[r²SCAN] BaYS2 (Fd-3m): theoretical density = 4.64 g/cm³, E_hull (compound itself excluded from the hull) = 27 meV atom⁻¹, cohesive energy = 5.33 eV atom⁻¹, density of states at the Fermi level = 0.36 per eV per atom
[r²SCAN+rVV10] SrSnP (P4/nmm): theoretical density = 4.65 g/cm³, E_hull (compound itself excluded from the hull) = -29 meV atom⁻¹, cohesive energy = 3.88 eV atom⁻¹, density of states at the Fermi level = 0.27 per eV per atom